Simulation summary

r²SCAN ΔSCF gives a Ga atom (neighbours O at 1.92, 1.96 and 1.99 Å; H at 1.61 and 1.87 Å; nearest metal Ga at 3.02 Å; 1.61 Å from the defect) at an O vacancy holding two H (charge 0; as two H on metals; the missing O was bonded to 2 Ga and 1 Zn; nearest metals Ga at 1.7 Å, Ga at 1.9 Å, Zn at 2.0 Å, Ga at 3.0 Å and Ga at 3.2 Å) in amorphous Ga-Zn oxide (Ga:Zn = 5:1) (remark: not checked against measurements; a learned potential made the glass) a core-level Ga 2p binding-energy shift (relative to its element's mean in the defect-free film) of 0.10 eV.
PBEsol ΔSCF on r²SCAN geometries predicts that substitutional Pd on the Ga site (PdGa) in GaP (gallium phosphide) (charge -3, atom: Ga with 4 P at 2.30 to 2.38 Å, 3.8 Å from the defect) (remark: such values missed their lab check, which had only other elements; one k-point can split like atoms by about 0.3 eV) has a core-level Ga 2p binding-energy shift (relative to the perfect crystal) of -1.01 eV.
HSE06 ΔSCF on r²SCAN geometries predicts that a defect pair of substitutional In on the Ga site and interstitial Ga (In_Ga–Ga_i) in beta-gallium oxide (C2/m) (charge +3, on the Ga site with 4 O at 1.84 to 1.87 Å and the Ga site with 6 O at 1.94 to 2.07 Å, atom: Ga with 4 O at 1.75 to 1.90 Å, part of the defect) (remark: such values missed their lab check, which had only other elements) has a core-level Ga 2p binding-energy shift (relative to the mean over Ga's sites in the perfect crystal) of 1.80 eV.
LAK ΔSCF on r²SCAN geometries predicts that a Ga atom (neighbours O at 1.83, 1.83, 1.85 and 1.85 Å; nearest metal Ga at 3.09 Å) in amorphous indium-gallium oxide (1:1 In:Ga) (defect-free, melt-quenched sample 5) (remark: not checked against measurements; a learned potential made the glass) has a core-level Ga 2p binding-energy shift (relative to its element's mean in the defect-free film) of -0.06 eV.
HSE06 ΔSCF on r²SCAN geometries gives a Ga atom (with a share of the trapped electrons; neighbours O at 1.93, 1.94 and 2.00 Å; nearest metal Ga at 2.41 Å; 2.58 Å from the defect) at interstitial H (charge -1; as a hydroxyl; nearest metals Ga at 2.3 Å, Ga at 2.5 Å, Ga at 2.6 Å, Ga at 2.7 Å and Ga at 2.9 Å) in amorphous indium-gallium oxide (1:5 In:Ga) (remark: not checked against measurements; a learned potential made the glass; metals trap two of the electrons, and in HSE06 such forms are almost never as stable as charge +1; includes a lasting rearrangement of the glass; without the cell's charged background, about 0.2 eV higher per unit of positive charge) a core-level Ga 2p binding-energy shift (relative to its element's mean in the defect-free film) of -0.47 eV.
LAK ΔSCF on r²SCAN geometries predicts that a Ga atom (neighbours O at 1.81, 1.84, 1.84 and 1.94 Å; nearest metal Ga at 2.71 Å; 2.72 Å from the defect) at an O vacancy (charge +2; the missing O was bonded to 2 Ga and 1 Zn; nearest metals Zn at 2.2 Å, In at 2.5 Å, Ga at 2.7 Å, Ga at 3.0 Å and Zn at 3.2 Å) in amorphous In-Ga-Zn-O (In:Ga:Zn = 2:3:1) (remark: not checked against measurements; a learned potential made the glass; without the cell's charged background, about 0.2 eV higher per unit of positive charge) has a core-level Ga 2p binding-energy shift (relative to its element's mean in the defect-free film) of 0.45 eV.
HSE06 ΔSCF on r²SCAN geometries predicts that a Ga atom (neighbours O at 1.93, 1.97, 1.98, 2.02 and 2.19 Å; H at 1.67 Å; nearest metal Ga at 2.81 Å; 1.67 Å from the defect) at interstitial H (charge -1; as H on metal; nearest metals Ga at 1.7 Å, Zn at 1.8 Å, Ga at 2.2 Å, Zn at 3.0 Å and Ga at 3.1 Å) in amorphous Ga-Zn oxide (Ga:Zn = 2:1) (remark: not checked against measurements; a learned potential made the glass; usually not the lowest form at this charge; without the cell's charged background, about 0.2 eV higher per unit of positive charge) has a core-level Ga 2p binding-energy shift (relative to its element's mean in the defect-free film) of -1.06 eV.
r²SCAN ΔSCF predicts that a Ga atom (neighbours O at 1.85, 1.86 and 1.87 Å; H at 1.56 Å; nearest metal In at 3.12 Å; 1.56 Å from the defect) at interstitial H (charge -1; as H on metal; nearest metals Ga at 1.6 Å, Zn at 2.6 Å, Ga at 2.8 Å, Zn at 2.9 Å and In at 3.0 Å) in amorphous In-Ga-Zn-O (In:Ga:Zn = 1:2:1) (remark: not checked against measurements; a learned potential made the glass; usually not the lowest form at this charge; includes a lasting rearrangement of the glass; without the cell's charged background, about 0.2 eV higher per unit of positive charge) has a core-level Ga 2p binding-energy shift (relative to its element's mean in the defect-free film) of -0.59 eV.
r²SCAN ΔSCF predicts that a Ga atom (with a share of the trapped electrons; neighbours O at 1.84, 1.91 and 2.04 Å; nearest metal Zn at 2.41 Å; 4.08 Å from the defect) at interstitial H (charge -1; as a hydroxyl; nearest metals Zn at 2.2 Å, Ga at 2.5 Å, Zn at 2.5 Å, Zn at 2.7 Å and Ga at 3.0 Å) in amorphous gallium-zinc oxide (1:1 Ga:Zn) (remark: not checked against measurements; a learned potential made the glass; metals trap two of the electrons; without the cell's charged background, about 0.2 eV higher per unit of positive charge) has a core-level Ga 2p binding-energy shift (relative to its element's mean in the defect-free film) of -1.06 eV.
r²SCAN ΔSCF on HSE06 geometries gives a Ga atom (bonded to 3 N at 1.96 to 2.00 Å; 1.9 Å from the defect's centre; 0.9 Å into the Al0.25Ga0.75N from the interface at the N face (000-1) of GaN) at an N vacancy (charge 0; spin moment 1 μB; 1.6 Å into the Al0.25Ga0.75N from the interface at the N face (000-1) of GaN) in a stack of Al0.25Ga0.75N coherently grown on (0001)-oriented GaN (remark: atoms' shifts narrowly missed their lab check; one small model of the interface; the alloy is an ordered stand-in; the mean of any spin-split line; includes this model's interface dipole) a core-level Ga 2p binding-energy shift (relative to the mean line inside the GaN without the defect) of -0.28 eV.
LAK ΔSCF on r²SCAN geometries gives the metal atom (of those within 4 Å) whose 1s level changes most at interstitial H (charge +1) in amorphous In-Ga-Zn oxide (In:Ga:Zn = 3:2:1) (remark: not checked against measurements; a learned potential made the glass; without the cell's charged background, about 0.2 eV higher per unit of positive charge; some sites include a lasting rearrangement of the glass) a core-level Ga 2p binding-energy shift (relative to its element's mean in the defect-free film, mean over 16 sites where that is Ga) of 0.20 eV, a core-level Ga 2p binding-energy shift (relative to its element's mean in the defect-free film, lowest of 16 sites where that is Ga) of -0.38 eV, a core-level Ga 2p binding-energy shift (relative to its element's mean in the defect-free film, highest of 16 sites where that is Ga) of 0.64 eV, a core-level Ga 2p binding-energy shift (relative to its element's mean in the defect-free film, mean over the 12 sites where it's bonded to 4 O) of 0.21 eV, a core-level Ga 2p binding-energy shift (relative to its element's mean in the defect-free film, mean over the 4 sites where it's bonded to 5 O) of 0.15 eV and a core-level In 3d binding-energy shift (relative to its element's mean in the defect-free film, mean over 12 sites where that is In) of 0.23 eV.